Ag2InBi3 [Amm2, no. 38] ((001) in-plane biaxial strain of +1.5%) was studied in r2SCAN+rVV10, where its D(E) averaged from about 0.2 eV below to about 0.2 eV above E_F equals 0.399 states/eV per atom.